DFT results

B2 nickel monoaluminide, (001)-plane biaxial strain: +0.75% / MACE-MPA-0 (machine-learned potential) / lowest optical phonon frequency at Γ (imaginary shown as negative) 270.3 1/cm
ordered Sn0.25Si0.75 (space group P-4m2), (110)-plane biaxial strain: -1% / SevenNet-0 (machine-learned potential) / lowest optical phonon frequency at Γ (imaginary shown as negative) 124.0 1/cm